First-principles data

r2SCAN+rVV10 gives the (11-22) surface of Cs<sub>2</sub>SrCdI<sub>6</sub> (space group P-3m1, trigonal) a surface formation energy of 0.2 J/m^2.